First-principles data

η2-AlCu, uniaxial [100] strain of +1.6% | revPBE+D3(BJ) | density of states within about 0.2 eV of the Fermi energy: 0.206 states/eV per atom
Bi (P4/nmm) | PBEsol | density of states within about 0.2 eV of the Fermi energy: 0.564 states/eV per atom